Simulation summary

Formula & Case & Functional & Remark & TS energy relative to separated reactants [eV] & Activation barrier relative to the adsorbed state [eV] \\
\hline
amorphous HfO2 with 6.7 OH per nm² & reaction [C8H17S]* + HfCp(NMe2)3 → NMe2* + [C8H17S]Hf(C5H5)(NMe2)2 (HfCp(NMe2)3 = (cyclopentadienyl)tris(dimethylamido)hafnium) at a full inhibitor layer of 1-octanethiol (bound by OctSH + OH* → C8H17S* + H2O; 4.2 per nm²), 1.19 nm² cell & optB88-vdW//r2SCAN+rVV10 & not checked against measurements; from a constrained structure, not a true saddle; one patch of a glass that a learned potential made & 3.50 & 4.48 \\
clean (110) facet of W & reaction [C4H9S]* + HfCp(OMe)3 → OMe* + [C4H9S]Hf(C5H5)(OMe)2 (HfCp(OMe)3 = (cyclopentadienyl)trimethoxohafnium) at a full inhibitor layer of butanethiol (bound by BuSH → C4H9S* + ½ H2; 6.1 per nm²), 1.48 nm² supercell & r2SCAN+rVV10 & not checked against measurements; an inhibitor lifts off the surface, over an unknown barrier; from a constrained structure, not a true saddle & 6.43 & 6.88 \\